DFT results

Formula & Case & Theory & Result \\
\hline
second intermediate in the aqueous cleavage of the Si-N bond of Si(OH)3-NH2 (a cluster model of silicon nitride) by NH2OH (by its O) & 3 further explicit waters, etchant at 1 mol/L, associative path; at this point: adduct & B3LYP-D4/C-PCM & distance between the central Si and the leaving N 1.969 Å \\
intermediate of the Si(NH2)3-NHBH2 + F⁻ reaction (Si–N cleavage, aqueous, SiBN cluster model) & 3 further explicit waters, etchant at 1 mol/L, associative path; at this point: adduct & B3LYP-D4/C-PCM & distance between the central Si and the leaving N 1.865 Å; length of the new Si-F bond 1.826 Å; angle between the newly formed bond and the leaving-group bond 178 deg \\